Simulation summary

Q: What does hybrid DFT (HSE06) give for Gd on Ga's site in ZnInGaO4 (R3m) (ordered model, neutral)?
A: The Gd self-force constant along the softest principal axis is 18.9 eV/Å², the on-site force constant of Gd along the intermediate principal axis is 22.9 eV/Å² and the maximum principal value of the onsite force-constant tensor Φii of the gadolinium atom is 22.9 eV/Å².

Task: estimate the r²SCAN+rVV10 result for the etch step (*Si)3SiBr + NH3(g) → (*Si)3Si(NH2) + HBr(g) (NH3 replacing Br) on Si(111) surface with each topmost Si atom bonded to one Br atom (supercell cross-section 1.15 nm²).
Answer: new Si-N bond length in the product 1.71 angstrom

Q: What does RPBE//rev-vdW-DF2 give for the conversion of adsorbed CH3CH(CH3)OH to adsorbed CH3C(CH3)OH plus adsorbed hydrogen on Ru(0001) covered beforehand by 1.3 COD per nm² (1.59 nm² cell, cod: 1,5-cyclooctadiene) (remark: the reactant is unbound in this method, so this means little)?
A: The activation barrier relative to the adsorbed reactant is 1.14 eV.

Q: What does LAK on r²SCAN geometries give for an In atom (bonded to 6 O; to 5 O without the defect; 3.82 Å from the defect) at interstitial H (charge -1; as H on metal; nearest metals Ga at 1.8 Å, In at 2.1 Å, In at 2.3 Å, In at 3.0 Å and Ga at 3.3 Å) in amorphous In-Ga oxide (In:Ga = 1:1) (remark: such values missed their lab check, which had only other elements; a learned potential made the glass; usually not the lowest form at this charge)?
A: The quadrupole coupling constant C_Q of ¹¹⁵In is 325 MHz.

Q: What does rev-vdW-DF2 give for solid Co(C17H23)2 (C17H23 has SMILES CC(C)(C)c1c[c-](C(C)(C)C)c2ccccc12) (molecular crystal, space group P21/c, 4 formula units per primitive cell)?
A: The average Co–C bond length is 2.160 angstrom, the smallest intermolecular C–H separation is 2.58 angstrom, the shortest intermolecular hydrogen–hydrogen contact distance is 2.20 angstrom and the shortest intermolecular carbon–carbon contact distance is 3.57 angstrom.

Q: What does r²SCAN with semicore states give for an In atom (bonded to 6 O at 2.11 to 2.48 Å) in amorphous In-Ga-Zn oxide (In:Ga:Zn = 1:4:1) (defect-free, quenched sample 7) (remark: such values missed their lab check, which had only other elements; a learned potential made the glass)?
A: The quadrupole coupling constant C_Q of ¹¹⁵In is 218 MHz.

Q: What does rev-vdW-DF2 give for an ordered monolayer of the sulfonic acid C12H26O3S (R-SO3H → RSO3* + H*, R = dodecyl, H* on a surface anion) on rutile SnO2, clean (110) surface (coverage 4.66 molecules nm⁻², 2 per surface cell) (remark: this kind of calculation missed its lab check; sensitive to the slab's thickness; such changes were mostly too negative; not every molecule is bonded to the surface)?
A: The work function shift ΔΦ on coating (vacuum-level step, excluding band bending) is -1.26 eV.

Task: estimate the optB88-vdW//rev-vdW-DF2 result for the elementary step N2H4(ad) → NH2NH(ad) + H(ad) on acac-modified Mo(321) (ligand density 1.8 nm⁻²) (1.67 nm² cell, acac: acetylacetonate) (remark: the same calculation in rev-vdW-DF2 missed its lab check on clean surfaces' barriers; the layer has a lower arrangement that the search missed; any barrier to entering the layer is left out).
Answer: transition-state energy relative to the gas-phase reactant -1.17 eV

Q: What does HISS give for the H_i-C_Si associate in alpha-quartz SiO2 (#154) (total magnetic moment 1 μB for q = 0 and 0 μB for q = -1, metastable configuration at q = 0) (remark: one charge is never the lowest (negative U); this method missed its lab check)?
A: The acceptor ionization energy (0/−1) is 5.32 eV and the (0/−1) acceptor level below the conduction band is 3.65 eV.

Q: What does hybrid DFT (HSE06) give for an O vacancy with added F near the interface of SiO2 on Si0.75Ge0.25(110) strained to Si (0.3 Å into the amorphous SiO2 from interface 1) (remark: one site in one model; a metastable level; this method missed its lab check)?
A: The (+1/0) charge transition level above the VBM of Si0.75Ge0.25 is 0.68 eV and the (0/-1) charge transition level above the VBM of Si0.75Ge0.25 is 0.62 eV.

Q: What does hybrid DFT (HSE06) give for the V_In-Mg_In associate in cubic In2O3 (lowest-energy structure taken separately for each charge) (remark: the pair may not be bound; the supercell may bias an open shell's anisotropy; a charge isn't stable at this strain; not checked against measurements)?
A: The ΔEf at +2% biaxial strain in the (001) plane, lowest-energy defect orientation, q = -3, EF = E_VBM is -322 meV.

Q: What does harmonic transition-state theory on r²SCAN+rVV10//rev-vdW-DF2 give for the reaction Hf(NH2)CpCl3* → Hf(HCl)Cp(NH)Cl2* on Hf/N-terminated HfN(100) (remark: the same calculation in rev-vdW-DF2 missed its lab check on barriers; the path's real top is probably higher; probably too high; only an estimate, as no saddle converged)?
A: The log10 k_fwd (s⁻¹) at 200 °C is -12.9, the log10 k_fwd (s⁻¹) at 300 °C is -8.1 and the log10 k_fwd (s⁻¹) at 400 °C is -4.7.

Task: estimate the DFT (r2SCAN) result for an O vacancy with Mg in place of Hf beside it near the interface of monoclinic HfO2(001) on amorphous SiO2 (0.7 Å from interface 1 in m-HfO2) (remark: one site in one model; one charge is only metastable; a lower electronic state wasn't relaxed; the same calculation in HSE06 missed its lab check).
Answer: E(-1/-2) − Ev, m-HfO2 5.22 eV

Task: estimate the DFT (r2SCAN) result for the nearest metal to an H on metal at interstitial H (charge -1) in amorphous indium zinc oxide with an atomic In:Zn ratio of 2:1 (remark: such values missed their lab check; a learned potential made the glass; some sites may ionize in a larger cell; some sites include a lasting rearrangement of the glass; most sites probably have a lower form).
Answer: mean absolute ⁶⁷Zn quadrupolar coupling constant C_Q over 16 sites where that atom is Zn 18.9 MHz, 16-site minimum of the magnitude of C_Q = eQV_zz/h for Zn-67 where the atom in question is Zn 9.1 MHz, upper end of the range of ⁶⁷Zn C_Q magnitudes across 16 sites occupied by zinc 27.1 MHz, 1σ scatter of absolute ⁶⁷Zn C_Q values over 16 sites occupied by Zn 4.4 MHz, site-averaged ⁶⁷Zn quadrupolar coupling magnitude abs(C_Q) over 11 sites bonded to 3 O and 1 H 19.5 MHz and site-averaged ⁶⁷Zn quadrupolar coupling magnitude abs(C_Q) over 4 sites bonded to 4 O and 1 H 17.1 MHz

Task: estimate the TASK on r²SCAN geometries result for cubic SiC (3C, F-43m) doped with 7.6×10²⁰ cm⁻³ Zn (1.56% of the C sites) (neutral dopants arranged periodically, fixed undoped r2SCAN cell, without spin-orbit interaction) (remark: not checked against measurements).
Answer: change in VBM energy due to doping, with the host atom cores as reference -0.103 eV, unfolded spectral weight of the valence band maximum 86 %, Zn character of the VBM 0.5 %, energy of the minority-spin valence band edge relative to the majority-spin edge 0.021 eV, change in CBM energy due to doping, with the host atom cores as reference 0.039 eV and remaining spectral weight at the bottom of the conduction band 97 %

Q: What does HISS + one-dimensional multiphonon theory with HSE06 coupling give for O on C's site next to a vacancy of C in 4H-SiC (P63mc) (on the hexagonal site of C and the quasi-cubic site of C, net spin 1 μB at charge +3 and 0 μB at charge +2) (remark: one charge is never the lowest (negative U); the pair isn't bound at some charges; the repulsion is overstated; such values missed their lab check badly, and real capture can be far faster)?
A: The direct nonradiative multiphonon hole capture cross section at T = 300 K, initial charge state +2 is 7e-20 cm².

Task: estimate the RPBE//rev-vdW-DF2 result for the dissociation step AlH3(N(CH3)3)(ad) → AlH3(ad) + N(CH3)3(ad) on the Al-terminated Ni2Al3(10-11) slab (remark: the barrier may be too low, as DFT didn't follow the whole path).
Answer: activation barrier relative to the adsorbed reactant 0.92 eV and transition-state energy relative to the gas-phase reactant -0.38 eV

Q: What does HISS give for a Si vacancy near the Al2O3/4H-SiC(0001) interface (in 4H-SiC, 5.9 Å from interface 1 on the Si face (0001) facing Al2O3, bonded to 4 C) (remark: one site in one model; the same calculation in HSE06 missed its lab check)?
A: The defect level (-1/-2) above EV of 4H-SiC is 2.82 eV, the defect level (-2/-3) above EV of 4H-SiC is 3.12 eV and the defect level (-3/-4) above EV of 4H-SiC is 3.63 eV.

Q: What does r²SCAN-D4/SMD//B3LYP-D4 with no outer waters give for the aqueous complexation reaction [Rh(H2O)6]3+ + C2H3N3 = [Rh(C2H3N3)(H2O)5]3+ + H2O (ligand, in any protonation state: 1,2,4-triazole) (remark: the same calculation in ωB97M-V/SMD missed its lab check; the method's mean absolute error on like measurements is 10.1 log units)?
A: The log K for binding at 25 °C is 11.2.

Task: estimate the DFT (r2SCAN) result for an O atom (neighbours Ga at 1.92 Å (which has 4 O), In at 2.21 Å (5 O), In at 2.32 Å (5 O), In at 2.48 Å (6 O); 3.15 Å from the defect) at an O vacancy holding one H (charge +1; as H on metal; the missing O was bonded to 2 In and 2 Ga; nearest metals Ga at 1.9 Å, In at 2.3 Å, Ga at 2.4 Å, In at 2.5 Å and Ga at 3.4 Å) in amorphous indium gallium oxide with an atomic In:Ga ratio of 3:1 (remark: not checked against measurements; a learned potential made the glass; the structure isn't a minimum in HSE06; includes a lasting rearrangement of the glass; without the cell's charged background, about 0.2 eV higher per unit of positive charge; with the core hole its sign may differ).
Answer: initial-state chemical shift of the O 1s binding energy from its mean in the defect-free film 1.09 eV and ΔEB(O 1s, initial state) with respect to the same site in the defect-free cell 1.04 eV

Q: What does rev-vdW-DF2 give for the reaction TaCp2* → Ta(cyclo[CCHCHCHCH])(Cp)* + H* on N-terminated ε-TaN(10-11) (remark: the barrier may be too low, as DFT didn't follow the whole path; the barrier may be far too high, as the path may not begin at the reactant's lowest pose)?
A: The C–H distance in the transition state, breaking bond is 1.30 angstrom, the transition-state imaginary-mode wavenumber with immobile slab atoms, sign dropped is 517 cm-1, the q_Bader(ads) at the TS is -0.51 e and the ZPE correction to the forward barrier is -0.21 eV.

Q: What does ωB97X-D3(BJ) give for the metathesis reaction GaF3 + BBr3 → GaBrF2 + BBr2F in the gas phase?
A: The entropy of reaction at 298 K and 1 bar is 18.0 J/(mol K) and the ΣZPE(products) − ΣZPE(reactants) is 2.3 kJ mol⁻¹.

Task: estimate the hybrid DFT (HSE06) result for the V_O-Mg_Ti associate in tetragonal TiSrO3 (charge +1, spin 1/2, on the O site with 4 Sr and 2 Ti at a mean 2.49 Å, about C1 symmetry, nucleus: O with 2 Ti at 1.87 to 2.07 Å and 3 Sr at 2.60 to 3.04 Å, 2.69 Å from the atom with the most spin) (remark: this charge is never the stable one; some of the distortion may be the host's own).
Answer: ¹⁷O Fermi contact term -1.12 MHz, anisotropic ¹⁷O hyperfine coupling constant b (A∥ = a + 2b) -2.72 MHz, ¹⁷O nuclear quadrupole coupling e²Qq/h -1.34 MHz, EFG asymmetry (Vxx − Vyy)/Vzz 0.79, Voronoi spin population of the atom 0.012 electrons and atomic p spin population ρp (PAW sphere) 0.013 electrons

Task: estimate the RPBE//rev-vdW-DF2 result for the reaction Co(tmeda)Cl* → Co(tmeda)* + Cl* on Co/Si-terminated CoSi2(110) (tmeda: tetramethylethylenediamine) (remark: this method puts whole depositions too far uphill).
Answer: ΔE_rxn (species adsorbed separately) -0.44 eV

Task: estimate the ωB97M-V/SMD//B3LYP-D4 result for the splitting of the germanium model compound GeH2(OH)-GeH3 at the Ge-Ge bond by the NH2O⁻ anion in water (plus 3 explicit H2O, etchant conc. 1 M, proceeding associatively) (remark: this method missed its lab check; no saddle was found, so a constrained structure stands in for it).
Answer: electronic energy of the Ge–O bond-forming first transition state with respect to the separated reactants -26.6 kJ mol⁻¹

Task: estimate the ωB97M-V//r²SCAN+rVV10 result for the reaction C2H5* + H* → C2H6(g) (recombinative desorption) at two top atoms that face each other across a trough (Ga-C2H5 and Sb-H) on otherwise uncovered (110) surface of GaSb (periodic surface cell, 1.58 nm²) (remark: r2SCAN+rVV10 missed its lab check on barriers).
Answer: E_act 1.36 eV and reverse barrier height with respect to the products in their adsorbed state 2.34 eV

Task: estimate the r²SCAN with HSE06 band edges result for a Cr_i center in Al3GaP4 (#215) (ordered phase of the alloy) (remark: a lower state may be missing; a charge may not be stable).
Answer: max. stable charge state q 2 e

Task: estimate the PBEsol ΔSCF on r²SCAN geometries result for As on Ge's site next to Sb on Ge's site in rutile GeO2 (P42/mnm) (charge 0, atom: O with 1 Ge at 1.83 Å, 1 Sb at 1.91 Å and 1 As at 2.14 Å, 1.9 Å from the defect) (remark: such values missed their lab check).
Answer: O 1s core-electron binding energy shift (ΔCEBE) relative to the pristine lattice -0.54 eV

Task: estimate the r²SCAN ΔSCF on r²SCAN+rVV10 geometries result for a Zr atom (in C6H18N3Zr; bonded to 3 N, and to O and Cl of the surface) of the adsorbed product of the step O-H* + Zr(NMe2)4 → O-Zr(NMe2)3* + HNMe2 on chlorinated α-Al2O3(0001), with 5.1 terminal Cl and 5.1 bridging OH per nm² (coverage 0.73 per nm²) (remark: its lab check passed, but had no case like this; its calibration, in a metal, may not carry over; the product may have lower forms; less sure for a transition metal in a compound).
Answer: Zr 3d5/2 core-level binding energy (CLBE, from the surface's pre-adsorption vacuum level, aligned to one measured peak) 188.57 eV

Task: estimate the r²SCAN+rVV10 result for initially bare anatase TiO2(001), after replacing 10.9 O per nm² by 2 F each (1.28 nm² cell) (remark: a rebuilt layer, which a real surface needn't reach; the starting surface has a lower form).
Answer: avg. Bader partial charge prior to modification, surface Ti binding 3 added F 2.30 e, mean Bader charge of surface Ti bonded to 3 added F, after modification 2.45 e, ⟨d(Ti–O)⟩ of the intact back bonds before modification for surface Ti bonded to 3 of the added F atoms 1.936 angstrom and dbb(Ti–O), mean over intact back bonds, after modification, surface Ti bonded to 3 added F 1.974 angstrom

Q: What does CCSD(T)//ωB97X-D3(BJ) give for the gas-phase dissociative electron attachment e⁻ + Ru(dmae) → Ru + dmae⁻ (dmae: 2-dimethylaminoethoxo) (remark: not checked against measurements; a ground state's spin is unsure; spin-contaminated; an atom's spin-orbit lowering may be too small)?
A: The thermodynamic threshold (T = 0 K) is 1.59 eV.

Q: What does LAK with a full core hole on r²SCAN geometries give for an O atom (of a hydroxyl; neighbours Ga at 1.84 Å (which has 4 O), In at 2.15 Å (6 O); H at 0.987 Å; 0.99 Å from the defect) at interstitial H (charge +1; as a hydroxyl; nearest metals Ga at 2.2 Å, Ga at 2.5 Å, In at 2.6 Å, Ga at 2.8 Å and Ga at 3.0 Å) in amorphous indium gallium oxide with an atomic In:Ga ratio of 1:5 (smeared by 1 eV, energy axis anchored to the peak position measured for ZnO) (remark: such values missed their lab check; a learned potential made the glass)?
A: The oxygen K-edge XAS onset (0.25 Mb cross-section threshold) is 534.08 eV, the O K-edge XAS centroid (528–548 eV) is 539.69 eV, the 1st peak energy in O K-XANES (of 2 peaks) is 536.1 eV and the hν at the 2nd of 2 O K-edge absorption maxima is 537.9 eV.